Simulation summary

With SG4, we obtain for LaAuZn$_{2}$Sn (I4mm, No. 107) a volume per atom of 21.4 Å³/atom. With GGA-PBEsol, we obtain for Mn$_{6}$FeCoNi$_{4}$ (I4/mmm, No. 139) a volume per atom of 11.5 Å³/atom.